First-principles data

Formula & Symmetry & Functional & Incompressibility [GPa] \\
\hline
CoNi$_{3}$Be$_{5}$ & P3m1, no. 156 & r²SCAN & 192 \\
InAl$_{2}$Sb$_{3}$ & P$\bar{4}$m2, no. 115 & r2SCAN+rVV10 & 54 \\
Ag2MgAl2Se5 & P21 & r2SCAN+rVV10 & 44 \\
Ru$_{2}$Be$_{3}$Ge & P4/mmm, no. 123 & PBEsol & 187 \\